When PdIn in contact with CdTe(001) is calculated with r2SCAN meta-GGA, the interface energy is 0.535 J/m².
When In in contact with AlGaSb₂(110) is calculated with r2SCAN meta-GGA, the interface energy is 0.264 J/m².
When Ru in contact with BeTe(110) is calculated with r2SCAN meta-GGA, the interface energy is 1.76 J/m².
We ran r2SCAN meta-GGA on Bi in contact with BAs(110) and found that its interface energy is 1.16 J/m².
When TiSi in contact with AlGaSb₂(110) is calculated with r2SCAN meta-GGA, the interface energy is 0.985 J/m².
When YSi in contact with CdS(0001) is calculated with r2SCAN meta-GGA, the interface energy is -2.17 J/m².
We ran r2SCAN meta-GGA on Pt in contact with InAs(110) and found that its interface energy is -0.273 J/m².
When YAs on InGaAs2(110) is calculated with r2SCAN meta-GGA, the interface energy is 0.598 J/m².
When ScSi in contact with SiGe(001) is calculated with r2SCAN meta-GGA, the interface energy is 1.16 J/m².
We ran r2SCAN meta-GGA on Li on GaAs(110) and found that its interface energy is -3.42 J/m².
We ran r2SCAN meta-GGA on TiSi in contact with InAs(110) and found that its interface energy is 0.837 J/m².
We ran r2SCAN meta-GGA on ZrSi in contact with InP(001) and found that its interface energy is 0.256 J/m².
We ran r2SCAN meta-GGA on Ir in contact with BAs(110) and found that its interface energy is 1.07 J/m².
When Ni2Si on CdS(0001) is calculated with r2SCAN meta-GGA, the interface energy is 1.38 J/m².
When Tl in contact with AlSb(001) is calculated with r2SCAN meta-GGA, the interface energy is 0.504 J/m².
When ScSi in contact with Si(111) is calculated with r2SCAN meta-GGA, the interface energy is 1.04 J/m².
We ran r2SCAN meta-GGA on Dy in contact with AlAs(110) and found that its interface energy is -3.20 J/m².
We ran r2SCAN meta-GGA on Cr in contact with Ge(001) and found that its interface energy is 1.38 J/m².
When YSi on AlAs(110) is calculated with r2SCAN meta-GGA, the interface energy is -0.387 J/m².
When Cr on BP(110) is calculated with r2SCAN meta-GGA, the interface energy is 2.19 J/m².
When Y₃Si₅ in contact with SiGe(001) is calculated with r2SCAN meta-GGA, the interface energy is 0.659 J/m².
We ran r2SCAN meta-GGA on Na on GaP(110) and found that its interface energy is -0.139 J/m².
When Ba in contact with Ga₂AsP(110) is calculated with r2SCAN meta-GGA, the interface energy is -2.10 J/m².
When W in contact with Si(110) is calculated with r2SCAN meta-GGA, the interface energy is 1.28 J/m².